| compound | case | functional | remark | result |
|---|---|---|---|---|
| Si(001)-2×1 with adsorbed H on all spectator sites | band of the rock of SiH3 bonded to Ge (2 modes per cell) at the reacting site after the step SiH3CH3(g) → SiH3* + CH3* (at the two atoms of one dimer (bare Si and bare Ge)), 2.4 nm² cell | PBEsol | not checked against measurements; the product may have lower forms | absolute IR intensity A per cell (E-field perpendicular to the surface) 0.6 km/mol |
| α-cristobalite SiO2(101) with 4.9 single silanols per nm² | band of the O-H stretch of hydrogen-bonded OH bonded to Si (one mode per cell) at the reacting site before the step Hf-O-H* + Ti(OMe)4 → Hf-O-Ti(OMe)3* + MeOH (earlier: HfCl4 binds at O-H and loses Cl as HCl, then H2O replaces the grafted group's Cl with OH, releasing HCl (three times)), 1.6 nm² cell | rev-vdW-DF2 | not checked against measurements | absolute IR intensity A per cell (E-field perpendicular to the surface) 240 km/mol |
| β-Si3N4(0001) with 6.0 NH2 and 6.0 NH per nm² | band of the scissor of NH2 bonded to Hf and Si (3 modes per cell) at the reacting site after the step N-H* + HfBr4 → N-HfBr3* + HBr, 1.5 nm² cell | PBEsol | not checked against measurements; the product may have lower forms; rough, from few k-points | IR intensity per cell summed over both in-plane directions 27 km/mol |
| amorphous InGaZnO₄ surface with 6.9 OH groups per nm² | band of the wag of SiH2 bonded to N and O (mixed with the scissor of SiH2 bonded to N and O; one mode per cell) at the reacting site before the step O-SiH2(NEt2)* + H2O → O-SiH2(OH)* + HNEt2 (earlier: SiH2(NEt2)2 binds at O-H and loses NEt2 as HNEt2), 1.2 nm² cell | r2SCAN+rVV10 | not checked against measurements; one small patch, and a learned potential made the glass | absolute IR intensity A per cell (E-field perpendicular to the surface) 0.0 km/mol |